DFT results

| Crystal | Symmetry | Method | Excess enthalpy over a mechanical mixture of I4/mmm InO and I4/mmm AlO [meV atom⁻¹] |
|---|---|---|---|
| tetragonal aluminum indium oxide (AlInO$_{2}$) | I4mm | OFR2 | -29.31 |